{"compound": "Mg2CdZn2Se5", "space_group": "Imm2", "system": "(152) surface, ending in Mg2CdZn2Se5 over Mg2CdZn2Se5, from the bulk band edges", "method": "r²SCAN+rVV10", "electron affinity [eV]": 4.04}
{"compound": "Ag₂MgGeS₄ (112) surface", "space_group": "I-4", "system": "outermost layer S, subsurface Ag₂MgGe, from the bulk band edges", "method": "r2SCAN", "electron affinity [eV]": 5.24}
{"compound": "antiperovskite K₃AuO (100) surface", "system": "outermost layer KAu, subsurface K₂O, from the bulk band edges", "method": "HSE06", "electron affinity [eV]": 1.96}
{"compound": "Sr₂ZnAsP (130) surface", "space_group": "Cmc2₁", "system": "outermost layer Sr, subsurface Zn, from the bulk band edges", "method": "HSE06", "electron affinity [eV]": 1.84}
{"compound": "Ba2LuSbO6", "space_group": "Fm-3m", "system": "(110) surface, ending in 2 O over Ba2LuSbO2, from the bulk band edges", "method": "r2SCAN", "electron affinity [eV]": 1.82}
{"compound": "NaCdSb (001) surface", "space_group": "Pnma", "system": "outermost layer Na, subsurface Sb, from the bulk band edges", "method": "HSE06", "electron affinity [eV]": 2.85}
{"compound": "ordered GeSe₀.₈₇₅S₀.₁₂₅ (001) surface", "space_group": "P-1", "system": "outermost layer 4 Ge, subsurface Se₃S, from the bulk band edges", "method": "HSE06", "electron affinity [eV]": 3.58}
{"compound": "ilmenite-type CoMnO₃ (01-12) surface", "system": "outermost layer O, subsurface O and Co, from the bulk band edges", "method": "r²SCAN+U", "electron affinity [eV]": 4.60}